First-principles data

We ran r2SCAN+rVV10 on GeSnTe3 (P2_1/c, no. 14) and found that its energy above hull is 47 meV/atom, its cohesive energy is 3.12 eV/atom, its density is 5.70 g/cm³ and its formation energy with spin-orbit coupling is -0.107 eV/atom.